Calculated properties

nickel palladium germanide (NiPdGe) (P-62m) by r²SCAN (remark: doubtful: it includes the strain energy of another functional's geometry) → energy of formation -0.29 eV/atom
WC-type MoN(11-20) surface (P-6m2), film thickness 12.8 Å by r²SCAN → density of states within about 0.2 eV of the Fermi level 0.528 states/eV per atom
Ni-Cu compound NiCu4 (C2/m), (001)-oriented surface, film thickness 16.3 Å by GGA-PBE → mean distance to the nearest neighbour 2.503 Å, distance between the film's outermost nuclei 15.02 Å, shortest distance between two atoms 2.457 Å
AlAsGaSb(11-20) surface (P3m1), film thickness 4.1 Å by LDA → surface energy 0.60 J/m2
cadmium tin telluride (CdSn2Te3) (P-3m1), Sn(Cd) (q = 0) defect, periodic cell with 24 atoms by GGA-PBE (remark: doubtful) → density of states within about 0.4 eV of the Fermi level 0.189 states/eV per atom
SrCO3 (Pnma), (110) surface, 8.4 Å film by PBEsol+D3(BJ) → electron affinity 1.54 eV
titanium niobium molybdenum silicide (TiNb2MoSi8) (C222) by GGA-PBE → density of states within about 0.4 eV of the Fermi level 0.369 states/eV per atom
MoS2Se2W (P-6m2), Fe(Mo) defect, with 11.1% iron by LDA → calculated gap between filled and empty levels 0.000 eV
hafnium zirconium oxide (HfZrO4) (I4_1/a) by PET-OMat-S+D3(BJ) (machine-learned potential) → volume 11.2 Å³/atom
HfSe2Te2Zr (Pm) by optB88-vdW → calculated band gap 0.00 eV
Li (Im-3m), (110) surface, 14.6 Å film by r²SCAN → density of states within about 0.2 eV of the Fermi level 0.462 states/eV per atom
MgCuSn (F-43m), neutral B interstitial, 24-atom cell by GGA-PBE → largest shift of a host atom 0.243 Å
SnReS4 (P-6m2), I substituting for S (next to 3 Re), 1 in 16 by optB88-vdW → density of states within about 0.4 eV of the Fermi level 0.481 states/eV per atom
theta-Al2O3(100) surface, film thickness 22.9 Å by GGA-PBE → electron affinity 2.54 eV; vs measured: Al2O3 (phase not stated): electron affinity = 1 eV
alpha-O4SiTh(110) surface, film thickness 10.1 Å by HSE → electron affinity 2.27 eV
lanthanum scandium aluminum oxide (LaScAl2O6) (Imm2), (100)-oriented surface, film thickness 10.6 Å by GGA-PBEsol (remark: doubtful: the cells may differ in a second way, such as a distortion that only some of them made, so their differences needn't come from the stated change) → electron affinity 2.12 eV
scandium lanthanum aluminum oxide (Sc2LaAlO6) (R3), Sn(Al) defect, substitution level 1/4 by GGA-PBE → lattice constant a 5.497 Å, lattice constant c 14.49 Å, mean distance from the doped site to its 6 nearest neighbours 2.269 Å, change in volume per atom 2.957 %
AsIn2N (P3m1) by r²SCAN → energy of formation 0.01 eV/atom
Na2OSe (P4/mmm), Va(Se) (q = 0) defect, 32-atom supercell, elemental reference states by SevenNet-l3i5 (machine-learned potential) → defect formation energy 0.08 eV
AsCr2P(100) surface (Pmn2_1), film thickness 4.7 Å by GGA-PBE (remark: doubtful) → work function 4.65 eV
RuTi (Pm-3m), (110) surface, 12.8 Å film by GGA-PBEsol → work function 4.53 eV
lead hafnium titanium oxide (Pb2HfTiO6) (Amm2), Va(Pb) (q = 0) defect, 30-atom supercell, elemental reference states by GGA-PBEsol → defect formation energy 4.53 eV
lanthanum aluminum iodide (La2Al2I) (P6_3/mmc), Va(I) (q = 0) defect, 40-atom supercell, elemental reference states by r2SCAN+D3(BJ)-ATM → defect formation energy 4.51 eV
Pt-Ni compound PtNi2 (P-3m1), Ag(Ni) defect, biaxially strained by -3% in the (0001) plane ({111} in cubic notation), 25% replaced by silver by GGA-PBEsol → lattice constant a 2.550 Å, lattice constant c 6.613 Å, mean distance from the doped site to its 12 nearest neighbours 2.679 Å, change in volume per atom 5.112 %
Al4SSeTe2, two-dimensional crystal by GGA-PBEsol → energy of formation -0.47 eV/atom
indium arsenide (InAs), thin film exposing the (110) face, ≈9-Å-thick layer by HSE06@PBE → calculated band gap 1.40 eV
C3GeSi12 (I-4m2) by GGA-PBE → density of states within about 0.4 eV of the Fermi level 0.109 states/eV per atom
AsGaIn2Sb2(010) surface (Imm2), film thickness 19.9 Å by r²SCAN → ionization energy 4.64 eV
barium silver titanium sulfide (BaAg2TiS4) (I222), Va(Ba) (q = 0) defect, periodic cell with 32 atoms by r²SCAN → mean outward shift of the defect site's first shell of neighbours 0.080 Å, largest shift of a host atom 0.278 Å
Pt-Cu-Al compound PtCuAl4 (Cmme) by r²SCAN → calculated band gap 0.00 eV
magnesium zinc oxide (Mg2ZnO3) (P-3m1), (10-10)-oriented surface, film thickness 7.7 Å by GGA-PBEsol (remark: doubtful: it includes the strain energy of another functional's geometry) → surface energy 3.13 J/m2
Cu, (001) film, about 11 Å thick, with Co for the outermost Cu by WC → net moment 0.62 μB/atom